Calculated properties

crystal & space group & case & theory & result \\
\hline
molybdenum (Mo) & - & uniaxial strain ∥ [001]: -2.4% & PBEsol & average DOS within approximately ±0.2 eV of the Fermi level 0.625 states/eV per atom; mean Fermi speed 8.067 10⁵ m/s; elastic strain energy 13.27 meV/atom; axial stress under uniaxial loading (tensile positive) -10.83 GPa \\
TiWNi$_2$Si$_4$ & P2/m, no. 10 & - & r2SCAN & average DOS within approximately ±0.2 eV of the Fermi level 0.420 states/eV per atom \\
trigonal TaHfS2Te2 & P3m1, #156 & - & SCAN & average DOS within approximately ±0.2 eV of the Fermi level 0.531 states/eV per atom \\
NiPdSe$_2$ & Pnnm, no. 58 & - & HSE06 & average DOS within approximately ±0.2 eV of the Fermi level 0.354 states/eV per atom \\